Calculated properties

When CO adsorbed on Mo(321) (1.11 nm² cell) is calculated with rev-vdW-DF2 (remark: the surface itself rearranges; at best metastable in rev-vdW-DF2; a forced packing, past saturation; may be far too high, as forms that rebuild the surface were set aside), the integral adsorption energy per adsorbate at 19.8 nm⁻² (negative if bound) is -1.01 eV.
When an adlayer of iPr-dad on Si-terminated CoSi2(111) (1.49 nm² cell, iPr-dad: 1,4-diisopropyl-1,4-diazabutadiene) is calculated with rev-vdW-DF2 (remark: not checked against measurements), the integral adsorption energy per adsorbate at 0.7 nm⁻² (negative if bound) is -2.55 eV, the integral adsorption energy per adsorbate at 1.3 nm⁻² (negative if bound) is -2.46 eV and the integral adsorption energy per adsorbate at 2.0 nm⁻² (negative if bound) is -1.96 eV.
When PF3 adsorbed on Ir(111) (1.03 nm² cell) is calculated with rev-vdW-DF2, the integral adsorption energy per adsorbate at 1.0 nm⁻² (negative if bound) is -1.96 eV, the integral adsorption energy per adsorbate at 1.9 nm⁻² (negative if bound) is -1.97 eV, the integral adsorption energy per adsorbate at 2.9 nm⁻² (negative if bound) is -1.98 eV, the integral adsorption energy per adsorbate at 3.9 nm⁻² (negative if bound) is -2.00 eV, the integral adsorption energy per adsorbate at 4.8 nm⁻² (negative if bound) is -1.77 eV and the integral adsorption energy per adsorbate at 5.8 nm⁻² (negative if bound) is -1.56 eV.
When an adlayer of N(CH3)3 on Al/Ni-terminated NiAl(110) (0.94 nm² cell) is calculated with RPBE//rev-vdW-DF2 (remark: not checked against measurements), the integral adsorption energy per adsorbate at 1.1 nm⁻² (negative if bound) is -0.15 eV and the integral adsorption energy per adsorbate at 2.1 nm⁻² (negative if bound) is 0.04 eV.
When the NH3 adlayer on the Si/Ti-terminated C54-TiSi2(131) surface (a < b < c) (1.11 nm² cell) is calculated with RPBE//rev-vdW-DF2 (remark: not checked against measurements; at best metastable in rev-vdW-DF2; a forced packing, past saturation), the integral adsorption energy per adsorbate at 7.2 nm⁻² (negative if bound) is -0.04 eV.
We ran r2SCAN+rVV10//rev-vdW-DF2 on an adlayer of dmbd on Ru(10-11) (0.93 nm² cell, dmbd: 2,3-dimethylbutadiene) (remark: not checked against measurements; a forced packing, past saturation) and found that its integral adsorption energy per adsorbate at 4.3 nm⁻² (negative if bound) is -1.18 eV.
We ran r2SCAN+rVV10//rev-vdW-DF2 on an adlayer of NO on Rh(111) (1.01 nm² cell) (remark: lies above a mixture of thinner and denser layers in rev-vdW-DF2; the slab's lower magnetic state isn't used) and found that its integral adsorption energy per adsorbate at 13.9 nm⁻² (negative if bound) is -2.14 eV.
When an adlayer of vtms on Al-terminated θ-CuAl2(001) (1.83 nm² cell, vtms: vinyltrimethylsilane, SiC5H12) is calculated with rev-vdW-DF2 (remark: not checked against measurements; the surface itself rearranges; a forced packing, past saturation), the integral adsorption energy per adsorbate at 3.3 nm⁻² (negative if bound) is -1.13 eV, the integral adsorption energy per adsorbate at 3.8 nm⁻² (negative if bound) is -0.74 eV and the integral adsorption energy per adsorbate at 4.4 nm⁻² (negative if bound) is -0.03 eV.
We ran RPBE//rev-vdW-DF2 on CO adsorbed on W(110) (1.14 nm² cell) and found that its integral adsorption energy per adsorbate at 14.1 nm⁻² (negative if bound) is -1.16 eV.
When the CO* adlayer on Mo–Si-terminated tetragonal MoSi2(110) (1.25 nm² cell) is calculated with r2SCAN+rVV10//rev-vdW-DF2 (remark: not checked against measurements), the integral adsorption energy per adsorbate at 0.8 nm⁻² (negative if bound) is -2.08 eV, the integral adsorption energy per adsorbate at 2.4 nm⁻² (negative if bound) is -2.11 eV, the integral adsorption energy per adsorbate at 5.6 nm⁻² (negative if bound) is -2.14 eV, the integral adsorption energy per adsorbate at 6.4 nm⁻² (negative if bound) is -1.95 eV, the integral adsorption energy per adsorbate at 8.0 nm⁻² (negative if bound) is -1.64 eV and the integral adsorption energy per adsorbate at 11.2 nm⁻² (negative if bound) is -1.25 eV.
We ran RPBE//rev-vdW-DF2 on an adsorbed layer of CO on Al-terminated RuAl(100) (1.07 nm² cell) (remark: not checked against measurements) and found that its integral adsorption energy per adsorbate at 0.9 nm⁻² (negative if bound) is -0.59 eV, its integral adsorption energy per adsorbate at 5.6 nm⁻² (negative if bound) is -0.55 eV, its integral adsorption energy per adsorbate at 7.4 nm⁻² (negative if bound) is -0.53 eV, its integral adsorption energy per adsorbate at 11.2 nm⁻² (negative if bound) is -0.41 eV, its integral adsorption energy per adsorbate at 13.0 nm⁻² (negative if bound) is -0.20 eV and its integral adsorption energy per adsorbate at 14.9 nm⁻² (negative if bound) is 0.01 eV.